Calculated properties

## tetragonal Cu₃RuS₄ [I4̄2m, #121], neutral S on the Ru site, 32-atom cell, from the pure elements
DFT-LDA results
remark: doubtful: it includes the strain energy of another functional's geometry
defect formation enthalpy ΔHf: 1.23 eV

## hexagonal InPt₂Ba [P6₃/mmc, #194], (101̄0) face, 12.0 Å film
rMS-RPBEl results
remark: doubtful: it includes the strain energy of another functional's geometry
E_surf: 1.12 J/m2

## triclinic ZrS₂I₂ [P1̄, #2]
MS0 results
computed band gap: 1.64 eV

## PtTeS4 [P-1]
r2SCAN+D3(BJ) results
Hill-averaged shear modulus GH: 18.21 GPa
polycrystalline Young's modulus (Hill): 46.04 GPa
Poisson's ratio (Voigt–Reuss–Hill average): 0.264

## K2CdSbH [P21/m], (010) surface, 7.2 Å film
BLYP+D3 results
computed Eg^dir: 1.463 eV

## Sc2AlP3 [C222]
HSE06 hybrid DFT results
CBM effective mass: 1.36 m_e

## monoclinic V₂MgO₆ [C2/m, #12]
GW (G₀W₀@r2SCAN) results
computed max. energy gap near EF: 4.886 eV
computed ε(lowest unoccupied) − ε(highest occupied): 4.886 eV

## monoclinic PbGeP₂O₈ [C2/c, #15], neutral P on the Ge site, 48-atom cell
DFT-LDA results
net spin magnetisation per cell: 1 μB
maximum local spin moment: 0.358 μB